{"formula": "Sr-La-Pd-Ag compound SrLaPdAg", "sg": "Amm2, orthorhombic", "xc": "r2SCAN", "electronic DOS at the Fermi energy [per eV per atom]": 0.75}
{"formula": "yttrium tin antimonide (Y5Sn2Sb2)", "sg": "Cmce, orthorhombic", "xc": "r²SCAN+rVV10", "electronic DOS at the Fermi energy [per eV per atom]": 0.58}
{"formula": "Ir3Se8", "sg": "R-3", "xc": "r2SCAN", "electronic DOS at the Fermi energy [per eV per atom]": 0.38}
{"formula": "scandium platinum silicide (ScPtSi3)", "sg": "P2/m, monoclinic", "xc": "r2SCAN", "electronic DOS at the Fermi energy [per eV per atom]": 0.24}
{"formula": "Zr-Ta-Nb compound ZrTaNb2", "sg": "Fm-3m, cubic", "xc": "r2SCAN", "electronic DOS at the Fermi energy [per eV per atom]": 1.68}
{"formula": "filled skutterudite Fe4YbSb12", "xc": "r2SCAN", "electronic DOS at the Fermi energy [per eV per atom]": 0.33}
{"formula": "barium lanthanum sulfide (Ba4LaS5)", "sg": "I4/m, tetragonal", "xc": "r²SCAN+rVV10", "electronic DOS at the Fermi energy [per eV per atom]": 0.26}
{"formula": "PtRu2Mg3Y2Gd", "sg": "Amm2, orthorhombic", "xc": "r2SCAN", "electronic DOS at the Fermi energy [per eV per atom]": 0.30}
{"formula": "Sc2BaSb2O", "sg": "P4/mmm, tetragonal", "xc": "r²SCAN+rVV10", "electronic DOS at the Fermi energy [per eV per atom]": 0.15}
{"formula": "AuTi2S4", "sg": "Fd-3m", "xc": "r2SCAN", "electronic DOS at the Fermi energy [per eV per atom]": 0.40}
{"formula": "ordered Hf0.5Zr0.5CoH3", "sg": "Amm2, orthorhombic", "xc": "r2SCAN", "electronic DOS at the Fermi energy [per eV per atom]": 0.27}
{"formula": "Mg-Ga compound MgGa5", "sg": "Cm, monoclinic", "xc": "r2SCAN", "electronic DOS at the Fermi energy [per eV per atom]": 0.35}